Simulation summary

When dichlorodimethylsilane adsorbed on amorphous SiO2 with 4.1 OH/nm² (lateral cell area: 1.45 nm²) is calculated with ωB97M-V//r2SCAN+rVV10 (remark: not checked against measurements; one patch of a glass that a learned potential made; the slab has a lower form), the non-dissociative adsorption energy (negative if bound) is -0.82 eV.